Calculated properties

Task: estimate the HSE06 result for an O interstitial in hexagonal La₂O₃ (space group #164) (charge -1, spin 1/2, about C2h symmetry, nucleus: La with 8 O at 2.35 to 2.85 Å, 2.65 Å from the atom with the most spin, mean of 4 alike) (remark: this charge is never the stable one; the isotropic part lacks core polarization).
Answer: lanthanum-139 principal hyperfine constant closest to zero -10.0 MHz, intermediate-magnitude principal value of the HFC tensor A(¹³⁹La) -15.1 MHz and lanthanum-139 principal hyperfine constant Azz (largest in magnitude) -15.4 MHz